Computed values

r²SCAN+rVV10 gives the etch step *RuBr + *Br → RuBr2(g) (the Ru is an adatom, and takes Br from the terrace) on Ru(0001) with its terrace covered by 1.0 Br per nm² (1.01 nm² slab cell) an interatomic Ru-Br distance in the activated complex (bond made by the reaction) of 3.09 Å, a Ru-Br distance at the transition state, a bond that the reaction breaks, shorter of two of 2.54 Å, a r‡(Ru-Br), longer of two cleaved bonds of 2.61 Å and a lower-bound estimate of the imaginary harmonic frequency at the transition state of 66 cm^-1.